{"compound": "CuZnW2O8", "space_group": "P-1", "method": "DFT-r2SCAN", "remark": "the magnetic order is undecided", "magnetic moment [μB/atom]": 0.08}
{"compound": "trigonal Sc4SbTe3", "space_group": "#164", "method": "r2SCAN+rVV10", "magnetic moment [μB/atom]": 0.00}